trigonal Cu4LuSe2I3 in P3m1, #156 | a calculation of effective masses (r2SCAN on HSE06's structure, without spin-orbit coupling) | effective hole mass mh* along the direction of smallest mass 0.947 m₀ | hole effective mass in the heaviest direction 18.826 m₀ | energy separation between the highest and second-highest valence bands at the VBM k-point 0.00 eV